DFT results

[PBEsol on HSE06 geometries] silicon (Si), Au_Si-Bi_Si, charge -1, spin 1/2, about C1 symmetry, nucleus: Bi with 3 Si at 2.62 Å and 1 Au at 2.78 Å, part of the defect, 3.81 Å from the atom with the most spin (remark: the isotropic part lacks core polarization): ²⁰⁹Bi isotropic hyperfine coupling constant A_iso = -98.6 MHz, anisotropic ²⁰⁹Bi hyperfine constant b (A∥ = a + 2b) = -4.63 MHz
[HSE06] monoclinic hafnium oxide [P21/c], In_Hf-H_i, charge -1, spin 1/2, about C1 symmetry, nucleus: Hf with 7 O at 2.04 to 2.24 Å, 3.54 Å from the atom with the most spin (remark: hardly checked against measurements for such a metal; this charge is never the stable one; the orbital term is left out, and may be large; the isotropic part lacks core polarization): ¹⁷⁷Hf A-tensor eigenvalue of smallest magnitude = 12.1 MHz, ¹⁷⁷Hf A-tensor eigenvalue of intermediate magnitude = 13.1 MHz, hafnium-177 hyperfine interaction tensor eigenvalue farthest from zero = 13.3 MHz
[HSE06] baddeleyite (zirconia), Si_Zr-V_O, charge -1, spin 1/2, on the O site with 3 Zr at a mean 2.09 Å, about C1 symmetry, nucleus: Zr with 6 O at 2.03 to 2.20 Å, 3.45 Å from the atom with the most spin (remark: the isotropic part is numerically unsure by about 3 MHz; the isotropic part lacks core polarization): isotropic ⁹¹Zr HFCC = -10.3 MHz
[r2SCAN+rVV10 with HSE06 band edges] indium aluminum arsenide (In3AlAs4) [P-43m], point defect Te_As, ordered alloy, chemical potentials referenced to the elemental phases (remark: not checked against measurements): E_form (EF at midgap) = -0.13 eV, defect charge state q (EF at midgap) = 1 e
[r2SCAN] underdense amorphous InGaZnO4 of density 5.24 g/cm³, O vacancy holding two H (charge +2) (remark: not checked against measurements; a learned potential made the glass; with the core hole its sign may differ; some sites include a lasting rearrangement of the glass): 1σ spread of the initial-state O 1s core-level shift over 8 defect sites, each averaged over O within 4 Å of the defect excluding hydroxyl O, referenced to the same atoms without the defect = 0.10 eV
[r2SCAN+rVV10//rev-vdW-DF2] reaction AlCpI2* → AlCpI* + I* on Al-terminated Ni2Al3(10-11) (remark: the same calculation in rev-vdW-DF2 missed its lab check): Ea,app (from the gas-phase reactant) = -2.61 eV
[r2SCAN+rVV10] bare Pt(111), surface Pt atom (bonded to 9 Pt, and to W of the adsorbate; 0.3 Å above the adsorbate-free surface's top heavy atom) beside the adsorbed product of the step WF6 → WF5* + F*, coverage 0.94 per nm² (remark: the program warned about the relaxation's electronic state; the product may have lower forms): Pt-Pt bond length (min) = 2.79 Å, upper end of the Pt–Pt bond-length range = 2.97 Å, surface–adsorbate Pt–W bond length = 2.46 Å
[RPBE//rev-vdW-DF2] CH3CH2I(ads) → C2H5(ads) + I(ads) on acetylacetonate-covered Ru(0001) (2.5 ligands/nm²), 1.59 nm² cell, acac: acetylacetonate (remark: not checked against measurements): energy of reaction with all species adsorbed separately = -2.06 eV